PBEsol on rescaled r2SCAN geometries predicts that N migration by the interstitial mechanism in TiSi2 (space group Cmcm) (remark: not checked against measurements; an unconverged hop may be higher) has a diffusion barrier in the (010) plane without zero-point correction of 1.10 eV and a diffusion barrier in the (010) plane with r2SCAN zero-point correction of 1.07 eV.

rev-vdW-DF2 gives Br-precovered Mo(321) (6.3 Br per nm²) with adsorbed BH₃ (1.11 nm² surface supercell) a nearest-neighbour B_ads–Mo_surf distance of 2.34 Å, a nearest-neighbour H_ads–Mo_surf distance of 1.90 Å and a maximum B-H bond length within the adsorbate of 1.42 Å.

RPBE-D3//r2SCAN+rVV10 predicts that ZrCl4 adsorbed on Ge(100)-(2×1), with one SH and one H on each dimer, and every SH on the same side of the row (coverage 0.78 per nm², intact) (remark: not checked against measurements) has an adsorbate binding energy Eb (more negative = stronger binding) of -0.65 eV.

HSE06 ΔSCF on r2SCAN+rVV10 geometries gives an N atom (bonded to 2 C and Sn; one of 2 alike) of intact adsorbed Sn(NMe2)4 on dried amorphous SiO₂ surface with strained, exposed Si and a free OH density of 1.4 nm⁻² (coverage = 0.69/nm2) (remark: its lab check passed, but had no case like this; one small patch, and a learned potential made the glass; the surface is metastable, as it has a lower form) a N 1s core ionization energy (relative to the vacuum level of the surface with no adsorbate, calibrated using one experimental peak) of 404.41 eV.